First-principles data

optB88-vdW//r²SCAN+rVV10 predicts that the reaction SiMe3(NMe2) → SiMe3* + NMe2* (opening one of the surface's Si-O bonds; SiMe3(NMe2) = (dimethylamino)trimethylsilane) on dried amorphous SiO2 with 1.4 × 10¹⁴ free OH/cm² and strained, exposed surface Si (1.45 nm² supercell) (remark: not checked against measurements; one patch of a glass that a learned potential made; the slab has a lower form) has an adsorbed-product state energy with respect to the isolated reactants of -3.58 eV.

r²SCAN+rVV10//rev-vdW-DF2 predicts that the reaction Ru(acac)(CO)* → Ru(CO)* + acac* on Ru(10-11) (acac: acetylacetonate) (remark: this method puts whole depositions too far uphill) has a reaction energy relative to isolated adsorbed species, without coadsorbate interactions of -0.13 eV.

optB88-vdW//rev-vdW-DF2 predicts that the reaction SiCl2SiCl3* → SiCl3* + SiCl2* on Ni/Si-terminated NiSi(111) (remark: not checked against measurements) has a reaction energy relative to isolated adsorbed species, without coadsorbate interactions of -0.74 eV.

RPBE//rev-vdW-DF2 gives Cl–Si bond cleavage in adsorbed SiCl on Ir(111), leaving Cl* and Si* (remark: not checked against measurements) a reaction energy relative to isolated adsorbed species, without coadsorbate interactions of 0.94 eV.

rev-vdW-DF2 gives the reaction C2H4* → 2 CH2* on Si-terminated Mo3Si(110) (remark: not checked against measurements) a reaction energy relative to isolated adsorbed species, without coadsorbate interactions of 0.23 eV.

r²SCAN+rVV10//rev-vdW-DF2 gives B–H bond cleavage in adsorbed BH on W(110), leaving B* and H* (remark: not checked against measurements) a reaction energy relative to isolated adsorbed species, without coadsorbate interactions of -0.14 eV.

RPBE//rev-vdW-DF2 gives H* + BBr* → B* + HBr* on Mo(110) (remark: not checked against measurements) a reaction energy relative to isolated adsorbed species, without coadsorbate interactions of 1.74 eV.

r²SCAN+rVV10 gives the reaction Si-H* + BCl3 → Si-BCl2* + HCl on Si(110), with one H on each top Si atom (1.25 nm² cell) (remark: not checked against measurements) an adsorbed-product state energy with respect to the isolated reactants of 0.69 eV, a reaction energy including product desorption, relative to the separated reactants of 0.84 eV and a byproduct desorption energy, E_des of 0.15 eV.